short-circuited Rh(001)/PbZr₀.₅Ti₀.₅O₃(001)/Rh(001) capacitor with a tetragonal P4mm film, 16 cation planes thick, ending in (Zr,Ti)O2 below and PbO above, ordered alloy, fcc Rh strained to fit the film, single domain, polarized toward the top interface / r²SCAN+rVV10 (remark: not checked against measurements; the electrode is strained by up to 6.0%) / normalized out-of-plane polarization P/P_bulk in the middle of the film: 98 %
(001)-oriented polar orthorhombic Hf₀.₅Zr₀.₅O₂ (space group Pca2_1) between short-circuited tantalum-terminated TaN(111) electrodes, ordered-alloy film of 8 cation layers, rocksalt TaN strained to the film lattice, monodomain with sharp interfaces, P relative to cubic fluorite, 1/2 H added per outermost cation at the top interface, P directed away from the top electrode / r²SCAN+rVV10 (remark: not checked against measurements) / normalized out-of-plane polarization P/P_bulk in the middle of the film: 114 %
(001)-oriented polar orthorhombic Hf₀.₅Zr₀.₅O₂ (space group Pca2_1) between short-circuited titanium-terminated TiN(111) electrodes, 8 cation planes thick, ordered alloy, rock-salt TiN strained to fit the film, single domain, polarization counted from cubic fluorite, with Sn in place of all the outermost cations at its top interface, polarized away from the top interface / r²SCAN+rVV10 (remark: not checked against measurements; an interface reacted; the film became distorted at an interface) / normalized out-of-plane polarization P/P_bulk in the middle of the film: 52 %
short-circuited Ru(0001)/HfO₂(111)/Ru(0001) capacitor with a polar Pca2_1 film, 6 cation planes thick, hcp Ru strained to fit the film, abrupt single-domain model, polarization counted from cubic fluorite, with 1/2 F added for each outermost cation at its top interface, polarized away from the top interface / r²SCAN+rVV10 (remark: not checked against measurements) / normalized out-of-plane polarization P/P_bulk in the middle of the film: 92 %
FE KNbO₃ (tetragonal, P4mm, (001) orientation) between the Rh-terminated faces of two RhAl(001) electrodes shorted together, 16 cation planes thick, ending in NbO₂ below and KO above, CsCl-type RhAl strained to fit the film, abrupt single-domain model, polarized toward the top interface / r²SCAN+rVV10 (remark: not checked against measurements; the electrode is strained by up to 5.6%; carriers spilled into the film in r2SCAN+rVV10, so barriers and fields reflect a pinned band edge, not the interface) / normalized out-of-plane polarization P/P_bulk in the middle of the film: 95 %
wurtzite-phase Ga₀.₆₇Sc₀.₃₃N(0001) layer between two tungsten (110) contacts held at the same potential, film of 8 cation monolayers, minority cations ordered in zigzag chains, bcc W strained in-plane to the film, single-domain / r²SCAN+rVV10 (remark: not checked against measurements; an interface reacted) / normalized out-of-plane polarization P/P_bulk in the middle of the film: 102 %
a shorted capacitor of tetragonal (P4mm) PbZr0.5Ti0.5O3 (001) between TiC(001) electrodes, 17 cation planes thick, ending in (Zr,Ti)O2, ordered alloy, rock-salt TiC strained to fit the film, abrupt single-domain model / r²SCAN+rVV10 (remark: not checked against measurements; the electrode is strained by up to 7.7%; carriers spilled into the film in r2SCAN+rVV10, so barriers and fields reflect a pinned band edge, not the interface) / normalized out-of-plane polarization P/P_bulk in the middle of the film: 90 %
short-circuited Mo(110)/Hf₀.₅Zr₀.₅O₂(001)/Mo(110) capacitor with a polar Pca2_1 film, 8 cation planes thick, ordered alloy, bcc Mo strained to fit the film, abrupt single-domain model, polarization counted from cubic fluorite, with Mg in place of all the outermost cations and 1 O removed for each outermost cation at its top interface, polarized away from the top interface / r²SCAN+rVV10 (remark: not checked against measurements; the film became distorted at an interface) / normalized out-of-plane polarization P/P_bulk in the middle of the film: 80 %